DFT results

We ran r²SCAN+rVV10 on Ag(001) on TiO2-ended SrTiO3(001) and found that its interfacial separation is 2.43 Å.

When CuAu(101) on tetragonal zirconia-structured ZrO2(101) is calculated with r²SCAN+rVV10, the interfacial separation is 2.01 Å.

We ran r²SCAN+rVV10 on Re(0001) on PdSi(011) and found that its interfacial separation is 1.92 Å.

When Bi(0001) on corundum-structured Al2O3(0001) is calculated with r²SCAN+rVV10, the interfacial separation is 2.57 Å.

We ran r²SCAN+rVV10 on W(110) on baddeleyite-structured ZrO2(001) and found that its interfacial separation is 1.42 Å.

We ran r²SCAN+rVV10 on Sn(100) on HfC(110) (rock salt structure) and found that its interfacial separation is 2.27 Å.

We ran r²SCAN+rVV10 on TiAl(101) on polar orthorhombic hafnia-structured HfO2(110) and found that its interfacial separation is 1.13 Å.

We ran r²SCAN+rVV10 on Ir(111) on diamond-structured C(110) and found that its interfacial separation is 1.90 Å.

When Sn(100) on baddeleyite-structured HfO2(001) is calculated with r²SCAN+rVV10, the interfacial separation is 2.15 Å.

We ran r²SCAN+rVV10 on CuAu(101) on ZnO(10−10) (wurtzite structure) and found that its interfacial separation is 2.19 Å.

We ran r²SCAN+rVV10 on Ni(111) on NaTaO3(010) (orthorhombic perovskite structure) and found that its interfacial separation is 2.17 Å.

When Cr(110) on Hf-ended SrHfO3(101) (orthorhombic perovskite structure) is calculated with r²SCAN+rVV10, the interfacial separation is 2.08 Å.

When Ta(110) on MoN(10−11) is calculated with r²SCAN+rVV10, the interfacial separation is 1.62 Å.

When Pt(111) on CaTiO3(100) (orthorhombic perovskite structure) is calculated with r²SCAN+rVV10, the interfacial separation is 2.04 Å.

We ran r²SCAN+rVV10 on Au(001) on Mo2C(101) and found that its interfacial separation is 1.78 Å.

We ran r²SCAN+rVV10 on CuZn(110) on Sr-ended SrHfO3(101) (orthorhombic perovskite structure) and found that its interfacial separation is 2.57 Å.